Simulation summary

HISS gives a Si dangling bond (backed by two Si and one O) with added S near the interface of SiO2 on Si0.75Ge0.25(001) strained to Si (Si0.75Ge0.25 side of interface 2, d = 0.8 Å) (remark: one site in one model; a lower structure may be missing; the passivant also bonds to other atoms; the same calculation in HSE06 missed its lab check) a transition level above valence band of Si0.75Ge0.25 (+1/-1) of 0.59 eV.